DFT results

AgCu7 in P-6m2 | SCAN | density of states within about 0.2 eV of the Fermi energy: 0.301 states/eV per atom
tin telluride Sn₃Te₄ in R3̄m, under biaxial strain of +1.5% in the (0001) plane | hybrid DFT (HSE06) | density of states within about 0.2 eV of the Fermi energy: 0.189 states/eV per atom
RuNiCu intermetallic in Imm2, at 10 GPa | rev-vdW-DF2 | density of states within about 0.2 eV of the Fermi energy: 1.458 states/eV per atom | average vF: 2.100 10⁵ m/s
HfIr5Cd4 in P4/mmm | DFT (PBEsol) | density of states within about 0.2 eV of the Fermi energy: 0.633 states/eV per atom
zirconium monogermanide (ZrGe) in P6₃/mmc, NiAs-type before relaxation | SOGGA | density of states within about 0.2 eV of the Fermi energy: 0.399 states/eV per atom | average vF: 3.969 10⁵ m/s | E − E(Pnma): 333.5 meV atom⁻¹
Pt4AgZn3 in I4/mmm, on the lattice of Pt4CuZn3 | rMS-RPBEl | density of states within about 0.2 eV of the Fermi energy: 0.254 states/eV per atom
Ni₃Au₂Ga intermetallic in Cmmm | DFT (LDA) | density of states within about 0.2 eV of the Fermi energy: 0.567 states/eV per atom
B11 TiAu, +1.6% [001] uniaxial strain | DFT (PBEsol) | density of states within about 0.2 eV of the Fermi energy: 0.506 states/eV per atom | average vF: 4.078 10⁵ m/s | ΔE vs. the undeformed cell: 1.471 meV atom⁻¹ | applied uniaxial stress (σ > 0 for tension): 1.740 GPa